| compound | system | method | surface energy [J/m²] |
|---|---|---|---|
| hexagonal MoP (11-20) | 6.4 Å thick | PET-OMAD-S (machine-learned potential) | 2.53 |